Calculated properties

compound; space group; theory; result
Na2US3; C2/m; r2SCAN meta-GGA; "Bader volume averaged over Na sites 9.4 Å^3; Bader volume averaged over U sites 19.6 Å^3; Bader volume averaged over S sites 33.5 Å^3"
SrIrGa₂; Pmmn, No. 59; r2SCAN meta-GGA; "Bader volume averaged over Sr sites 20.3 Å^3; Bader volume averaged over Ir sites 29.9 Å^3; Bader volume averaged over Ga sites 18.3 Å^3"